1. tetragonal Pb2Au [I4/mcm]: LDA density of states within about 0.2 eV of the Fermi level 0.363 states/eV per atom
2. zincblende iron mononitride [F-43m]: AM05 density of states within about 0.2 eV of the Fermi level 0.678 states/eV per atom, mean Fermi velocity 3.580 10⁵ m/s